Calculated properties

formula, space group, system, method, result, measured
MoSeTe, P-6m2, -, PBE+D3(BJ), volume per atom 21.7 Å³ per atom, -
K2LiScCl6, Fm-3m, -, r²SCAN, ρ 2.285 g cm⁻³; average distance from each atom to its closest neighbor 2.692 angstrom; a 9.987 angstrom; average K-site bond length (12 nearest neighbors) 3.531 angstrom, -
AlTaS4, Cmmm, -2% uniaxial strain along [100], revPBE, DOS within ~0.2 eV of E_F 0.154 states/eV per atom, -
Pd3Cd7, Im-3m, -, GGA-PBEsol, E_form -0.16 eV per atom, -
SnSe, -, "sheet, +4.8% biaxial strain in its plane", GGA-PBE, strain energy 25.81 meV per atom; mean in-plane 2D stress (positive = tensile) 1.617 N/m, -
rock-salt PbSe, Fm-3m, (001) plane strained biaxially by +1.6%, r²SCAN, wavenumber of the lowest-lying optical phonon at the Brillouin zone centre (negative if imaginary) -31.92 cm-1, -
ZnS, P6_422, -, HSE06@PBE, computed band-gap energy 2.52 eV, "ZnS (β, zincblende, F-43m): band gap 3.84 eV"
Fe2Co3Pt3, P-4m2, -, PET-OMat-S (machine-learned potential), volume per atom 12.7 Å³ per atom, -